Within HSE06 on r²SCAN geometries, an In atom (neighbours O at 2.05, 2.17, 2.18, 2.20, 2.32 and 2.60 Å; nearest metal Zn at 3.13 Å; 4.5 Å from the defect) at an O vacancy (charge +1; the missing O was bonded to 2 Ga and 1 Zn; nearest metals Ga at 1.8 Å, Ga at 1.8 Å, Zn at 2.2 Å, Ga at 3.2 Å and In at 3.4 Å) in amorphous InGaZnO₄ with a low mass density of 5.24 g cm⁻³ (remark: not checked against measurements; a learned potential made the glass; this method's Ga and In couplings were 30 to 70% too small in two measured radicals; the isotropic part lacks core polarization; this form is never the stable one in HSE06) is found to have an isotropic part of the ¹¹⁵In hyperfine tensor of 84.0 MHz, a ¹¹⁵In hyperfine coupling tensor principal component (smallest in magnitude) of 81.0 MHz, a principal ¹¹⁵In hyperfine coupling constant of intermediate magnitude of 81.0 MHz and a largest-magnitude eigenvalue of the In-115 hyperfine matrix of 88.0 MHz.